First-principles data

indium gallium aluminum phosphide In2GaAl2P5 (Cm, monoclinic), neutral aluminum monovacancy (site 2 of 2), simulation box of 30 atoms by r2SCAN → mean outward shift of the defect site's first shell of neighbours 0.056 Å, largest shift of a host atom 0.094 Å
scandium indium aluminum oxide ScInAl2O6 (R3, rhombohedral), neutral aluminum antisite on the scandium site, simulation box of 40 atoms by LDA → computed widest gap near the Fermi level 3.187 eV, computed gap between filled and empty levels 3.187 eV
CuAsN2 (I-42d), (110) surface, 6.4 Å film by LDA → surface energy 1.12 J/m²
aluminum (Al) (Fm-3m, cubic), (111) surface plane, 11.7 Å thick layer by r2SCAN → surface energy 0.94 J/m² [experimental value: Al (fcc, Fm-3m): mean surface energy 1.169 J/m² (polycrystal, ultrasonic measurement)]